Simulation summary

Sc2AlC (P63/mmc, No. 194) was studied in r2SCAN, where its mean density of states in a window of roughly ±0.2 eV centred on EF equals 0.509 states/eV per atom.